Compound	Case	Functional	Remark	Ionization potential [eV]
SnSSe	free-standing 2D crystal, two layers, parallel, S over Se	r2SCAN+D3(BJ)	doubtful	6.05
ScBiSe2Te	free-standing 2D crystal, two layers, turned 180°, Te over Bi	PBE+D3(BJ)	doubtful	3.92
WS2	free-standing 2D crystal, two layers, parallel, S over W	HSE06@PBE	doubtful	5.49
WSeTe	free-standing 2D crystal, two layers, turned 180°, Te over a hollow	vdW-DF-C09	doubtful	5.50
MoTe2	free-standing 2D crystal, two layers, parallel, Te over Te	HSE06@PBE	doubtful: the step to a band edge, which was taken from another method's bands, may not hold here	4.92
Bi2S3	free-standing 2D crystal, two layers, parallel, S over S	PBEsol+D3(BJ)	-	5.97
MgCl2	free-standing 2D crystal, two layers, parallel, Cl over Cl	PBE+D3(BJ)	-	8.23
PbI2	free-standing 2D crystal, two layers, parallel, I over I	r2SCAN+D3(BJ)	-	6.54
CdCl2	free-standing 2D crystal, two layers, turned 180°, Cl over Cd	r2SCAN+D3(BJ)	-	8.34
ordered In0.5Ga0.5S	free-standing 2D crystal, two layers, parallel, S over a deeper S	HSE06+D3(BJ)	doubtful	6.17
InGaSeTe	free-standing 2D crystal, two layers, turned 180°, Te over a hollow	PBE+D3(BJ)	doubtful	5.56
GaTe	sheet, two layers, parallel, Te over Te	DFT-LDA	-	5.26
WTe2	free-standing 2D crystal	rev-vdW-DF2	-	4.91
PbSe	sheet, two layers, turned 180°, Pb over Pb	rev-vdW-DF2	doubtful	6.21
BiSbSe2Te	sheet, two layers, parallel, Se over Te	DFT-LDA	-	5.43
SnS2	sheet, two layers, parallel, S over a deeper S	HSE06@PBE	-	7.28
BiSbSeTe2	free-standing 2D crystal, two layers, parallel, Te over Se	r2SCAN+rVV10	doubtful	4.95
Sb2SSeTe	free-standing 2D crystal	PBEsol+D3(BJ)	doubtful	5.81
HfSe2	sheet, two layers, turned 180°, Se over a hollow	rSCAN	-	6.41
Sb2Se2Te	free-standing 2D crystal, two layers, turned 180°, Se over Se	HSE06 hybrid DFT	-	5.65
Cd2AsBr	sheet, two layers, turned 180°, Cd over Cd	HSE06 hybrid DFT	doubtful	4.84
MoS2	free-standing 2D crystal, two layers, parallel, S over S	r2SCAN+rVV10	-	5.90
GeSc2Se2Te2	free-standing 2D crystal, two layers, turned 180°, Se over Se	rev-vdW-DF2	doubtful	5.38
MoSTe	free-standing 2D crystal	r2SCAN+rVV10	doubtful	6.09